| Crystal | Space group | Functional | Theoretical band gap in the presence of spin-orbit coupling [eV] |
|---|---|---|---|
| Li2MgSiS4 | Pmn21 | derived from HSE06 and from r2SCAN's bands fitted to HSE06's (with spin-orbit coupling) | 4.49 |